DFT results

| Crystal | Case | Functional | Ps = ΔP/2 along the c axis [μC/cm²] |
|---|---|---|---|
| wurtzite AlN with O on 6.25% of the anion sites and compensating vacancies on 2.08% of the cation sites | (0001) film at +3% biaxial strain, Al47N45O3 cell, uniform polarization reversal through the layered hexagonal structure | LDA | 116.2 |
| wurtzite GaN doped with 33.3% Gd on the cation sites | uniform switching path through layered-hexagonal, (0001) film, ε_biax = -1%, one quasirandom Ga₃₂Gd₁₆N₄₈ cell | r2SCAN | 112.2 |